DFT results

We ran optB88-vdW//rev-vdW-DF2 on CH2C(CH)OH on Rh(111) (remark: the same calculation in rev-vdW-DF2 missed its lab check) and found that its formation energy E_f with respect to gaseous CH4, H2O and H2 is 2.76 eV.

We ran RPBE//rev-vdW-DF2 on oxygen adatom on oxygen-precovered ruthenium (0001) (3.9 × 10¹⁴ preadsorbed atoms/cm²) (1.02 nm² cell) (remark: the same calculation in rev-vdW-DF2 missed its lab check on clean surfaces) and found that its formation energy referenced to gas-phase H2O and H2 is 0.36 eV and its E_ads − E_ads(clean surface), positive if weaker is 0.54 eV.

We ran DFT (r2SCAN) on interstitial molecular O2 in amorphous InGaZnO4 quenched at 3 K/ps (mean over sites beside voids, Fermi level at the conduction band minimum, against O2 gas) (remark: a learned potential made the glass; not checked against measurements, and a related check on crystals missed; without dispersion) and found that its formation energy in charge state 0 is 0.69 eV, its formation energy in charge state -1 is 0.26 eV and its formation energy in charge state -2 is 0.03 eV.

We ran rev-vdW-DF2 on CH adsorbed on Mo(110) precovered with 10.7 O per nm² (1.12 nm² cell) (remark: this method missed its lab check on clean surfaces; the layer has a lower arrangement that the search missed) and found that its formation energy referenced to gas-phase CH4 and H2 is 0.60 eV and its E_ads − E_ads(clean surface), positive if weaker is 0.42 eV.

We ran rev-vdW-DF2 on H_ad on acac/Ir(111) with an acac areal density of 3.1 nm⁻² (1.61 nm² cell, acac: acetylacetonate) (remark: this method missed its lab check on clean surfaces; the layer rearranges into a lower form than its reference; the search may have missed a lower arrangement of the layer) and found that its energy of formation from H2(g) is -0.34 eV.